formula & space group & theory & E_mix (ref. MgGa2S2Se2 and MgAl2S2Se2, both P1) [meV atom⁻¹] \\
\hline
Mg2AlGa3S4Se4 & P1 & hybrid DFT (HSE06) & 0.350 \\